Calculated properties

crystal  space group  method  mixing enthalpy with respect to Cmcm K2AgBi and Cmcm Cs2AgBi [meV/atom]
CsK3Ag2Bi2  #6  DFT-PBE  11.38